Computed values

ordered Ga0.125Al0.875N (Cm), substitutional cerium impurity at the gallium site, chemically ordered alloy, elemental reservoirs (Δμi = 0 for all species) by HSE06 (remark: a hybrid suits this metal reservoir poorly; not checked against measurements) -> formation energy with Fermi level in mid gap 0.39 eV, most stable charge with Fermi level in mid gap 0.00 e, formation energy with Fermi level at valence band top (charge +1) -2.13 eV, formation energy with Fermi level at valence band top (charge 0) 0.39 eV